crystal, space group, theory, D(E) averaged from about 0.4 eV below to about 0.4 eV above E_F [states/eV per atom]
Al2RhZr6, P-62m, r²SCAN, 0.959